Computed values

With r2SCAN with semicore states, we obtain for a Ga atom (bonded to 5 O at 1.87 to 2.18 Å) in amorphous Ga-Zn oxide (Ga:Zn = 5:1) (defect-free, quenched sample 5) (remark: such values missed their lab check; a learned potential made the glass) a ⁷¹Ga quadrupole coupling C_Q (eQV_zz/h) of -21.5 MHz.
Calculations on a Ga atom (neighbours O at 1.85, 1.85 and 1.89 Å; H at 1.55 Å; nearest metal Ga at 3.00 Å; 1.55 Å from the defect) at interstitial H (charge -1; as H on metal; nearest metals Ga at 1.5 Å, In at 2.7 Å, Ga at 2.8 Å, Ga at 3.5 Å and Ga at 3.6 Å) in amorphous oxide of In and Ga in the atomic ratio 1:2 with LAK on r2SCAN geometries (remark: such values missed their lab check; a learned potential made the glass; usually not the lowest form at this charge; includes a lasting rearrangement of the glass; the sign means little, as η is near 1) yield a ⁷¹Ga quadrupole coupling C_Q (eQV_zz/h) of -23.8 MHz and an electric field gradient asymmetry parameter of 0.98.
Calculations on a Ga atom (bonded to 5 O; 3.22 Å from the defect) at interstitial H (charge -1; as a hydroxyl; nearest metals Ga at 2.6 Å, In at 2.7 Å, Ga at 2.8 Å, Ga at 3.1 Å and Ga at 3.2 Å) in amorphous In-Ga oxide (In:Ga = 1:5) with r2SCAN (remark: such values missed their lab check; a learned potential made the glass; metals trap two of the electrons, and in HSE06 such forms are almost never as stable as charge +1; includes a lasting rearrangement of the glass) yield a ⁷¹Ga quadrupole coupling C_Q (eQV_zz/h) of 14.7 MHz and an electric field gradient asymmetry parameter of 0.43.
Calculations on a Ga atom (bonded to 4 O; 3.18 Å from the defect) at interstitial H (charge +1; as a hydroxyl; nearest metals Ga at 2.3 Å, Ga at 2.4 Å, Ga at 2.4 Å, Ga at 2.5 Å and Ga at 2.9 Å) in Ga2O3 with an amorphous structure with r2SCAN (remark: such values missed their lab check; a learned potential made the glass) yield a ⁷¹Ga quadrupole coupling C_Q (eQV_zz/h) of 24.8 MHz and an electric field gradient asymmetry parameter of 0.30.
With HSE06 on r2SCAN geometries, we obtain for a Ga atom (bonded to 4 O; 3.28 Å from the defect) at interstitial H (charge -1; as H on metal; nearest metals Zn at 1.7 Å, Zn at 1.7 Å, Ga at 2.5 Å, Ga at 3.1 Å and Ga at 3.3 Å) in amorphous oxide of Ga and Zn in the atomic ratio 2:1 (remark: such values missed their lab check; a learned potential made the glass; usually not the lowest form at this charge; includes a lasting rearrangement of the glass) a ⁷¹Ga quadrupole coupling C_Q (eQV_zz/h) of 5.8 MHz.
With LAK on r2SCAN geometries, we obtain for a Ga atom (bonded to 5 O; 3.96 Å from the defect) at an O vacancy holding one H (charge -1; as H on metal; the missing O was bonded to 1 In, 1 Ga and 2 Zn; nearest metals Zn at 1.9 Å, Zn at 2.0 Å, Ga at 2.2 Å, In at 2.2 Å and Ga at 3.4 Å) in amorphous oxide with a metal composition of In:Ga:Zn = 1:4:1 (remark: such values missed their lab check; a learned potential made the glass; metals trap two of the electrons, and in HSE06 such forms are almost never as stable as charge +1; includes a lasting rearrangement of the glass; the sign means little, as η is near 1) a ⁷¹Ga quadrupole coupling C_Q (eQV_zz/h) of 7.7 MHz.
Calculations on a Ga atom (bonded to 4 O; 3.56 Å from the defect) at an O vacancy (charge +2; the missing O was bonded to 2 Ga and 1 Zn; nearest metals Zn at 2.5 Å, Ga at 2.9 Å, Ga at 2.9 Å, Zn at 2.9 Å and Ga at 3.1 Å) in amorphous oxide of Ga and Zn in the atomic ratio 1:1 with LAK on r2SCAN geometries (remark: such values missed their lab check; a learned potential made the glass; includes a lasting rearrangement of the glass) yield a ⁷¹Ga quadrupole coupling C_Q (eQV_zz/h) of 15.5 MHz.